Calculated properties

| crystal | system | theory | remark | Co 2p3/2 binding energy (referenced to the Fermi level, calibrated to one measured line) [eV] |
|---|---|---|---|---|
| clean Co(0001) surface | surface Co atom (bonded to 9 Co, and to Cl of the adsorbate; 0.1 Å above the adsorbate-free surface's top heavy atom; one of 6 alike) beside reacted BCl3 (split into BCl (on Co) and 2 × Cl (on Co)), at a coverage of 1.19/nm² | PBEsol ΔSCF on r2SCAN+rVV10 geometries | its lab check passed, but had no case like this; its calibration, in a metal, may not carry over; other products may be lower; about the mean of a spin-split line | 778.15 |